Calculated properties

underdense amorphous InGaZnO4 of density 5.24 g/cm³, Ga atom (bonded to 4 O at 1.78 to 1.92 Å), quenched structure 4, no defects / LAK on r²SCAN geometries (remark: such values missed their lab check; a learned potential made the glass) / quadrupole coupling C_Q of ⁷¹Ga -26.5 MHz
amorphous InGaZnO_x (In/Ga/Zn molar ratio 1/3/6), Ga atom (bonded to 4 O; 3.40 Å from the defect) at interstitial H (charge +1; as a hydroxyl; nearest metals Zn at 2.5 Å, Zn at 2.5 Å, Zn at 2.5 Å, In at 2.6 Å and Zn at 3.1 Å) / r²SCAN (remark: such values missed their lab check; a learned potential made the glass) / quadrupole coupling C_Q of ⁷¹Ga -16.2 MHz / field-gradient asymmetry η 0.21